DFT results

r²SCAN+D3(BJ) gives Ba2Se5S (space group C2) (remark: doubtful: it includes the strain energy of another functional's geometry) an enthalpy of mixing ΔH_mix from the Aea2 end members BaS3 and BaSe3 of 24.22 meV per atom.

PBE0 predicts that KLa2NbO6 (space group C2/m) has an atomic volume of 15.7 A^3/atom.

HSE06 hybrid DFT predicts that TaOsRh2 (space group P4/mmm) (remark: doubtful: differences from other cells or methods may come from unequal k-meshes, smearings or other settings) has a G_Hill of 188.5 GPa, a VRH Young's modulus of 473.1 GPa, an elastic stiffness coefficient c11 of 484.0 GPa, an elastic stiffness coefficient c12 of 281.8 GPa, an elastic stiffness coefficient c13 of 208.1 GPa and an elastic stiffness coefficient c33 of 530.5 GPa.

HSE06 hybrid DFT gives HfCu2 (space group P6/mmm) (+1.5% biaxial strain in the (0001) plane) a calculated energy band gap of 0.00 eV.

WC predicts that Cd3In2O6 (space group R3m) (remark: doubtful: it includes the strain energy of another functional's geometry) has a formation energy per atom of -1.25 eV/atom.

r²SCAN+D3(BJ)-ATM gives SrCa2As2 (space group P-3m1) (+2.4% biaxial strain in the (0001) plane, other dimensions held) a calculated lowest direct band-gap energy E_dir of 2.084 eV.

rVV10 gives TiPtS4 (space group P-3m1) an elastic stiffness coefficient c44 of 16.51 GPa and a Poisson's ratio from the Hill-averaged bulk and shear moduli of 0.241.

GGA-PBEsol predicts that SrCaPt2Ge6 (space group Amm2) (on the lattice of BaSrPt2Ge6) has an average distance from each atom to its closest neighbor of 2.655 Å and an average Ca-site bond length (17 nearest neighbors) of 3.419 Å.

optPBE-vdW predicts that Sn2STeSe2 (space group Cm) has a CBM effective mass of 0.51 m_0.

r²SCAN-L gives AgLa (space group Pm-3m) a calculated energy band gap of 0.00 eV. Experimentally, it has a band gap of 0 eV (a metal, no gap).

OFR2 gives Ni2C (space group I4/mcm) a mean density of states in a window of roughly ±0.2 eV centred on EF of 0.400 states/eV per atom.

GW (G0W0@PBEsol) gives TiAs2O6H2 (space group P-3) (on the lattice of TiAs2O6F2) a calculated energy band gap of 5.24 eV.

GGA-PBEsol gives CaInLaGa (space group F-43m) a mean density of states in a window of roughly ±0.2 eV centred on EF of 0.754 states/eV per atom, a mean Fermi speed of 4.761 10⁵ m/s, a G_Hill of 26.30 GPa, a VRH Young's modulus of 66.76 GPa, an elastic stiffness coefficient c11 of 66.50 GPa and an elastic stiffness coefficient c12 of 39.04 GPa.

GAM gives Rb2AuBr (space group R-3m) a Debye temperature derived from elastic moduli of 110.3 K.

GGA-PBEsol predicts that Ca2AuP (space group R3m) (remark: without LO-TO splitting) has a maximum zone-center phonon frequency (no LO-TO splitting) of 266 1/cm.

PET-OMat-S (machine-learned potential) gives CrAg3S4 (space group P-43m) a longitudinal wave velocity of the polycrystalline aggregate of 2.941 km/s, a transverse elastic wave velocity in the polycrystal of 1.481 km/s and a Debye temperature derived from elastic moduli of 163.4 K.

GAM gives Ti2NbIr (space group Ama2) a formation energy per atom of -0.40 eV/atom.

r2SCAN meta-GGA predicts that CsNaPdH2 (space group I4mm) (-0.75% biaxial strain in the (001) plane) has an atomic volume of 22.2 A^3/atom.

r2SCAN meta-GGA gives Hf2SnTe3H6 (space group Cm) (remark: without LO-TO splitting) a maximum zone-center phonon frequency (no LO-TO splitting) of 1226 1/cm.

r2SCAN meta-GGA gives NbO-type WN (+2% biaxial strain in the (001) plane) a D_calc of 13.83 g/cm³, an average distance from each atom to its closest neighbor of 2.055 Å, a d_min(W–first shell) of 2.037 Å, a longest W bond length in the first coordination shell of 2.091 Å and a relative change in the (001) interplanar spacing of -0.644 %. Experiment gives unstrained WN (phase not stated) a density of 15940 kg/m³.

PET-MAD-S 1.6 (machine-learned potential) gives Sn2PbZnSeTe3 (space group Amm2) a transverse elastic wave velocity in the polycrystal of 1.431 km/s and a Debye temperature derived from elastic moduli of 149.7 K.

GGA-PBEsol predicts that Ag2HPS4 (space group P1) has a bulk modulus B0 of 31 GPa.

PET-OMat-S (machine-learned potential) gives CuAg3O2 (space group C2/m) an atomic volume of 15.4 A^3/atom.

MACE-MPA-0 (machine-learned potential) predicts that Ti3Ru4Cu (space group Pmmm) has a G_Hill of 109.3 GPa, a VRH Young's modulus of 281.8 GPa, a Poisson's ratio from the Hill-averaged bulk and shear moduli of 0.288, a longitudinal wave velocity of the polycrystalline aggregate of 6.409 km/s, a transverse elastic wave velocity in the polycrystal of 3.495 km/s and a Debye temperature derived from elastic moduli of 479.5 K.

GGA-PBEsol gives NbVN2 (space group Pmm2) (2 + 2 superlattice) a mean density of states in a window of roughly ±0.4 eV centred on EF of 0.211 states/eV per atom.

HSE06 hybrid DFT gives La2YLuO6 (space group P-6m2) a CBM effective mass of 0.51 m_0.

DD-RSH-CAM gives YTeBr (space group Pmmn) (+2% biaxial strain in the (001) plane, other dimensions held) a calculated energy band gap of 2.73 eV.

PET-OMat-S (machine-learned potential) predicts that CuGePAs (space group R3m) (remark: without LO-TO splitting) has a maximum zone-center phonon frequency (no LO-TO splitting) of 347 1/cm.

r2SCAN meta-GGA gives KRb2Cu3P2 (space group R-3m) (remark: without LO-TO splitting) a maximum zone-center phonon frequency (no LO-TO splitting) of 364 1/cm.

PET-MAD-S 1.6 (machine-learned potential) gives B3PAsSb (space group P3m1) (-2.25% biaxial strain in the (0001) plane) a strain energy of 16.80 meV per atom and an average of the two in-plane principal stresses (tension taken as positive) of -8.686 GPa.

WC gives Cd2GeSiAs2P2 (space group C2) (remark: doubtful: it includes the strain energy of another functional's geometry) an enthalpy of mixing ΔH_mix from the I-4 end members Cd2GeSiP4 and Cd2GeSiAs4 of 6.271 meV per atom.

r2SCAN meta-GGA predicts that Rb2ThBr2I4 (space group C2/m) (on the lattice of Cs2ThBr2I4) has an average distance from each atom to its closest neighbor of 3.140 Å and an average Rb-site bond length (11 nearest neighbors) of 4.141 Å.